Calculated properties

[LDA] WSeS (tungsten sulfide selenide), isolated sheet: calculated band gap = 1.8 eV
[rev-vdW-DF2+U] (100)-oriented IrO4Ti surface [Cmmm], 6.4 Å film: electron work function = 5.9 eV
[PBEsol] (100)-oriented Al2As3Ga surface [I-4m2], 8.0 Å film: E_vac − E_VBM = 5.3 eV
[r2SCAN] LaAlNb2O8 [Cm]: ΔHf = -3.1 eV atom⁻¹
[PBE] Al2AsGaInP3 [Cm], Mg_{Al} center (next to 2 As and 2 P), 1 in 12 (remark: doubtful): substitution energy E_sub = 1.0 eV
[vdW-DF-C09] ε-Ag3Sn [Pmmn]: calculated band gap = 0.0 eV; vs measured: band gap 0 eV (a metal, no gap)
[PET-OMAD-S (machine-learned potential)] (11-20)-oriented α-titanium surface [P6_3/mmc], 8.8 Å film: surface energy = 2.0 J m⁻²; vs measured: Ti (P63/mmc): mean surface energy 1.7 J/m²
[LDA] Hf3Zr2S9Se [Cm] (remark: doubtful): electron effective mass = 0.62 mₑ
[HSE06@PBE] Hf4Se3S5 [Cm], sheet, 1 layer: calculated band gap = 1.7 eV
[rev-vdW-DF2] SnGeBi4Te8 [C2/m]: directionally averaged hole effective mass (harmonic mean) = 0.088 mₑ
[PBE+D3(BJ)] 2H-tungsten(IV) selenide [P6_3/mmc], Cl_{Se} center, 1 in 16 (remark: doubtful: the cell may not be fully relaxed): M_tot per cell = 0.221 μ_B, largest local spin magnetic moment μ_spin = 0.040 μ_B
[MACE-MPA-0+D3(BJ) (machine-learned potential)] ordered Sc0.8In0.2N [C2/m], C_{N} center (next to 1 In and 5 Sc), 1 in 15: substitution energy E_sub = 3.4 eV